Computed values

PBEsol predicts that GaB4As4Sb [I-4] has an average electronic part of the relative permittivity of 11.54 and a long-wavelength index of refraction (isotropic average) of 3.397.
PBEsol gives Hf₂GePtS₈ [C2/m] (remark: doubtful) an average electronic part of the relative permittivity of 11.09 and a long-wavelength index of refraction (isotropic average) of 3.331.
PBEsol gives Mg₂Sn₂P₃As [C2] (remark: doubtful) an average electronic part of the relative permittivity of 10.00 and a long-wavelength index of refraction (isotropic average) of 3.163.
AM05 gives AuAlSe₂O₈ [C2/m] an average electronic part of the relative permittivity of 3.187 and a long-wavelength index of refraction (isotropic average) of 1.785.
PBEsol predicts that FrCs₃Br₄Cl₄ [Amm2] has an average electronic part of the relative permittivity of 3.314 and a long-wavelength index of refraction (isotropic average) of 1.820.
r2SCAN+D3(BJ) predicts that Be2TeSe [Cmmm] has an average electronic part of the relative permittivity of 6.034 and a long-wavelength index of refraction (isotropic average) of 2.456.
PBEsol gives RbIn₂TlSe₄ [P6̄m2] (remark: doubtful) an average electronic part of the relative permittivity of 9.476 and a long-wavelength index of refraction (isotropic average) of 3.078.
r²SCAN gives MgZn3Se4 [P-43m] (on the lattice of MgZn3S4) an average electronic part of the relative permittivity of 5.779, a long-wavelength index of refraction (isotropic average) of 2.404 and a n_e − n_o of 0.000.
PBEsol gives Sr₄SnTe₅ [I4/mmm] (+0.75% uniaxial strain parallel to [001]) (remark: doubtful) an average electronic part of the relative permittivity of 10.72 and a long-wavelength index of refraction (isotropic average) of 3.273.
PBEsol predicts that Cd₂PbZnSe₄ [I4̄2m] has an average electronic part of the relative permittivity of 7.868 and a long-wavelength index of refraction (isotropic average) of 2.805.
PBEsol predicts that Rb₂BaSn₂Te₄ [C2/m] (remark: doubtful) has an average electronic part of the relative permittivity of 9.013 and a long-wavelength index of refraction (isotropic average) of 3.002.
HLE16 gives NaH₃N₃C₃O₃Cl [R3m] an average electronic part of the relative permittivity of 2.086, a long-wavelength index of refraction (isotropic average) of 1.444 and a n_e − n_o of -0.236.
r²SCAN predicts that MgIn₂O₄ [P2₁/m] has an average electronic part of the relative permittivity of 3.806 and a long-wavelength index of refraction (isotropic average) of 1.951.
r²SCAN gives Al3BP3As [Pmm2] (+1.5% biaxial strain in the (001) plane) (remark: doubtful) an average electronic part of the relative permittivity of 8.571 and a long-wavelength index of refraction (isotropic average) of 2.928.
PBEsol predicts that Ca₂ThTeS₃ [Amm2] has an average electronic part of the relative permittivity of 6.328 and a long-wavelength index of refraction (isotropic average) of 2.516.
PBEsol gives CsK3Au2As2 [Pm] (remark: doubtful) an average electronic part of the relative permittivity of 7.495 and a long-wavelength index of refraction (isotropic average) of 2.738.
SOGGA predicts that Cs₂PdH₄ [P4₂/mnm] has an average electronic part of the relative permittivity of 2.969, a long-wavelength index of refraction (isotropic average) of 1.723 and a n_e − n_o of 0.017.
LDA predicts that BaSrHf₂O₆ [R3] (pressure: 10 GPa) has an average electronic part of the relative permittivity of 4.132, a long-wavelength index of refraction (isotropic average) of 2.033 and a n_e − n_o of -0.082.
PBEsol gives Zn2TeSe [Cm] (remark: doubtful) an average electronic part of the relative permittivity of 6.934 and a long-wavelength index of refraction (isotropic average) of 2.633.
r²SCAN predicts that Rb2SnCl2Br4 [C2/m] has an average electronic part of the relative permittivity of 3.028 and a long-wavelength index of refraction (isotropic average) of 1.740.
PBEsol gives ScIn2GaN4 [C2/m] (remark: doubtful) an average electronic part of the relative permittivity of 9.908 and a long-wavelength index of refraction (isotropic average) of 3.148.
r²SCAN gives Ba₂PoTe [P4/mmm] an average electronic part of the relative permittivity of 5.643 and a long-wavelength index of refraction (isotropic average) of 2.376.
PBEsol predicts that Hf₂Pt₂GaSb [I4̄2d] (remark: doubtful) has an average electronic part of the relative permittivity of 16.95, an isotropic average of the lattice thermal conductivity tensor at 300 K of 11.97 W/(m·K), a phonon thermal conductivity perpendicular to the c-axis at 300 K of 12.18 W/(m·K), a c-axis phonon thermal conductivity κ_ph at T = 300 K of 11.56 W/(m·K), an isotropic average of the lattice thermal conductivity tensor at 300 K in the absence of isotopic disorder of 12.07 W/(m·K) and a long-wavelength index of refraction (isotropic average) of 4.117.
r²SCAN predicts that Ca3Al2Te6 [R3] (remark: doubtful) has an average electronic part of the relative permittivity of 5.957 and a long-wavelength index of refraction (isotropic average) of 2.441.
AK13 predicts that AgNaCdSiS₄ [I4̄] has an average electronic part of the relative permittivity of 4.160, a long-wavelength index of refraction (isotropic average) of 2.040 and a n_e − n_o of -0.036.
r2SCAN+D4 gives Rb4AuI3 [Cmmm] (at 4 GPa) an average electronic part of the relative permittivity of 3.259 and a long-wavelength index of refraction (isotropic average) of 1.805.
r²SCAN predicts that HgPb₂Cl₄ [C2/m] has an average electronic part of the relative permittivity of 3.779 and a long-wavelength index of refraction (isotropic average) of 1.944.
PBEsol predicts that Cu₂InAlO₄ [P2/m] (remark: doubtful) has an average electronic part of the relative permittivity of 5.574, an isotropic average of the lattice thermal conductivity tensor at 300 K of 14.21 W/(m·K), an isotropic average of the lattice thermal conductivity tensor at 300 K in the absence of isotopic disorder of 14.40 W/(m·K) and a long-wavelength index of refraction (isotropic average) of 2.361.
r2SCAN+D3(BJ)-ATM predicts that ScAgSe₂ [R3m] (+3% uniaxial strain parallel to [0001]) has an average electronic part of the relative permittivity of 8.431 and a long-wavelength index of refraction (isotropic average) of 2.904.
PBEsol predicts that K₂HOCl [P2₁/m] has an average electronic part of the relative permittivity of 2.429 and a long-wavelength index of refraction (isotropic average) of 1.558.
r2SCAN+D3(BJ)-ATM gives K₂ScSbTe₃S [Pm] (-2.4% uniaxial strain parallel to [001]) an average electronic part of the relative permittivity of 8.406 and a long-wavelength index of refraction (isotropic average) of 2.899.
PBEsol predicts that Na₂LiInBr₂Cl₄ [P1] has an average electronic part of the relative permittivity of 2.902 and a long-wavelength index of refraction (isotropic average) of 1.703.